DFT results

Within r2SCAN, an O atom (bonded to 1 In, 1 Ga and 2 Zn; 3.81 Å from the defect) at interstitial H (charge +1; as a hydroxyl; nearest metals Zn at 2.2 Å, In at 2.6 Å, Ga at 2.7 Å, In at 2.8 Å and Ga at 2.9 Å) in am-InGaZnO4 (remark: such values missed their lab check; a learned potential made the glass) is found to have a C_Q (e²qQ/h) of ¹⁷O of 1.93 MHz and a quadrupolar asymmetry parameter ηQ of 0.85.

La on Hf's site in a stack of orthorhombic Hf0.5Zr0.5O2 between TiN(111) electrodes (7.7 Å from the electrode's outer plane at interface 2, in the orthorhombic Hf0.5Zr0.5O2, at a site bonded to 7 O, 6.3×10¹³ per cm²) was studied in HSE06 (remark: one site in one model; run without spin), where its Bader electrons gained by the electrode from the defect equals 0.00, its shortest bond distance from the La atom, to a neighboring O equals 2.26 Å and its Q_Bader(La) equals 2.19 e.

Within PBEsol, the coincidence interface of Cu(111) with Ti-terminated TiN(111) (4:3 lattice match, 30° rotation, strains of -2.4% and -2.4% in TiN) (remark: not checked against measurements; an idealized interface) is found to have a work of cleaving inside the Cu, leaving its interfacial layer attached of 3.12 J m⁻².

an isolated pair of neutral Fe and Cs atoms (lowest electronic state found, head-on collision, by centre-of-mass energy) was studied in scalar-relativistic LDA (remark: not checked against measurements), where its turning-point distance for a collision energy of 1 eV equals 1.905 Å, its turning-point distance for a collision energy of 3 eV equals 1.769 Å, its turning-point distance for a collision energy of 10 eV equals 1.570 Å, its turning-point distance for a collision energy of 30 eV equals 1.351 Å, its turning-point distance for a collision energy of 100 eV equals 1.087 Å and its turning-point distance for a collision energy of 300 eV equals 0.861 Å.

Within optB88-vdW//rev-vdW-DF2, the surface reaction Al(C2H5)3Cl* → Al(C2H5)3* + Cl* on the Al-terminated γ-TiAl(110) surface (remark: the same calculation in rev-vdW-DF2 missed its lab check; only an estimate, as no saddle converged) is found to have a forward barrier Ea,fwd, referenced to the adsorbed reactant of 0.53 eV.

An In atom (with a share of the trapped electrons; neighbours O at 2.12, 2.19, 2.20, 2.23 and 2.29 Å; nearest metal Zn at 3.06 Å; 2.15 Å from the defect) at an O vacancy (charge 0; the missing O was bonded to 2 In and 1 Ga; nearest metals Ga at 1.8 Å, In at 2.1 Å, In at 2.6 Å, In at 3.1 Å and In at 3.2 Å) in a-InGaZnO (In:Ga:Zn = 10:1:1) was studied in r2SCAN (remark: such values missed their lab check, which had only other elements; a learned potential made the glass; it may ionize in a larger cell), where its indium-115 quadrupolar coupling C_Q equals -165 MHz and its quadrupolar asymmetry parameter ηQ equals 0.67.

One impact of a neutral 15 eV Ar atom on fluorinated (-111) facet of m-HfO2 carrying 18.3 F per nm² (incident along the normal, aimed at a point 0.1 Å from the highest atom, which is F, on a line that passes 0.08 Å from F 1.8 Å above the top and 0.69 Å from Hf at the top, slab at 0 K) was studied in RPBE on r2SCAN geometries (remark: not checked against measurements; one trajectory, not a mean), where its total-energy difference, final state (relaxed slab, departed species at rest) minus initial state (undisturbed slab, free projectile) equals 1.30 eV.

the ionizing electron–TaCl2(NH2) collision producing TaCl2 + NH2⁺ + 2e in the gas phase was studied in r2SCAN-D4//ωB97X-D3(BJ) (remark: not checked against measurements; a ground state's spin is unsure), where its thermochemical threshold at 0 K equals 15.47 eV.

Within transition-state theory on PBEsol with r2SCAN+rVV10's prefactor, F/Al(111) (single adatom) (remark: the same calculation in r2SCAN+rVV10 missed its lab check on barriers) is found to have a Γ_hop per path in the easiest direction at 25 °C of 2.6e+09 s⁻¹, a Γ_hop per path in the easiest direction at 100 °C of 1e+10 s⁻¹, a Γ_hop per path in the easiest direction at 250 °C of 5.1e+10 s⁻¹ and a Γ_hop per path in the easiest direction at 400 °C of 1.2e+11 s⁻¹.

the reaction Mo((CH3)3CN)2Cl2(g) + 2 AlH3(N(CH3)3)(g) → Mo(s) + 2 AlCl(g) + 3/2 CH3C(CH2)CH3(g) + 2 N(CH3)3(g) + 2 HCN(g) + 5 H2(g) was studied in rev-vdW-DF2 (remark: this method missed its lab check, putting depositions too far uphill), where its reaction energy (electronic) equals 6.85 eV, its thermodynamic driving force as ΔG of reaction at 200 °C, each gas at 1 bar equals -0.42 eV, its thermodynamic driving force as ΔG of reaction at 300 °C, each gas at 1 bar equals -1.74 eV and its thermodynamic driving force as ΔG of reaction at 400 °C, each gas at 1 bar equals -3.07 eV.

the dissociation of adsorbed CH2OH to adsorbed CHOH and H on Sc/Si-terminated ScSi(010) (unit cell with c < a < b) was studied in optB88-vdW//rev-vdW-DF2 (remark: the same calculation in rev-vdW-DF2 missed its lab check), where its forward barrier Ea,fwd, referenced to the adsorbed reactant equals 1.74 eV.

Within ωB97X-D3(BJ), the transition state of the gas-phase abstraction Ir(EtCp)(chd) + CH3 → Ir(cyclo[C(CHCH3)CHCHCHCH])(chd) + CH4 (doublet path; chd: 1,3-cyclohexadiene) is found to have an unsigned imaginary frequency νi of 1698 cm-1, a sum of Hirshfeld atomic charges Σq over the fragment from reactant 1 of 0.02 e and a net unpaired spin population on the atoms from the first reactant of 0.47.

vacancy-compensated Y-doped Pca2₁ Hf0.5Zr0.5O2, Y on 6.25% of cation sites and vacancies on 1.56% of O sites (+1% biaxially strained (001) film, disorder represented by a single Hf15Zr15Y2O63 SQS, concerted polarization flip along the tetragonal pathway) was studied in r2SCAN+rVV10 (remark: this method missed its lab check; the tetragonal structure is no minimum here, so the path may pass by others; real films switch at far lower fields), where its intrinsic switching field from the maximum slope of the energy path, forward equals 10.4 MV/cm and its backward-switching intrinsic Ec, from the steepest gradient of the energy–polarization path equals 8.8 MV/cm.

Within a collision-limit estimate on r2SCAN-D4//PBE0-D3(BJ), the gas-phase reaction TaCl4(SH) → TaCl4 + SH (remark: not checked against measurements) is found to have a log10 of an upper bound on the high-pressure rate constant in s⁻¹ at 200 °C of -13.2, a log10 of an upper bound on the high-pressure rate constant in s⁻¹ at 300 °C of -7.8 and a log10 of an upper bound on the high-pressure rate constant in s⁻¹ at 400 °C of -4.0.

Within RPBE//r2SCAN+rVV10, MoOF4 adsorbed on clean Cu(111) surface (slab cell with a surface area of 0.88 nm²) (remark: not checked against measurements) is found to have a ΔE_ads for the molecularly adsorbed state (negative = stable) of 0.48 eV.

Within r2SCAN+rVV10 on r2SCAN geometries, Al dissolved interstitially in amorphous silicon nitride SiN:H with 20% H (average of the lowest-energy sites of the cells) (remark: not checked against measurements; the glass is a bond-switching model; an electronic state is unsure; charge or spin leaves the guest in some cells; the guest binds to a flaw of the glass in some cells) is found to have a (+1/0) CTL above the VBM of 3.03 eV.